DFT results

Within r2SCAN on HSE06 geometries, the point defect Ga_N in GaN (charge -1, spin 1/2, about Cs symmetry, nucleus: Ga with 3 N at 1.93 to 1.96 Å and 1 Ga at 2.26 Å, 2.26 Å from the atom with the most spin) (remark: the isotropic part lacks core polarization; in a test radical the isotropic part was over 25% off the all-electron value) is found to have a ⁶⁹Ga isotropic hyperfine coupling of 615 MHz and a ⁶⁹Ga anisotropic hyperfine parameter b (A∥ = a + 2b) of 58.6 MHz.